Calculated properties

| compound | space group | system | functional | result |
|---|---|---|---|---|
| copper | Fm-3m | interstitial N paired with Mn substituting for Cu, supercell with 108 lattice sites | DFT (r2SCAN) | Mn-N distance (in the most stable configuration found) 1.85 Å |
| gaseous Mn(nacnac)2 | - | nacnac: N,N'-dimethyl-2,4-pentanediiminato | PBE0-D3(BJ) | Mn-N distance (centre to ligand) 2.069 Å; intrinsic atomic orbital charge on the central Mn 1.31 e; Bader charge on the central Mn 1.41 e |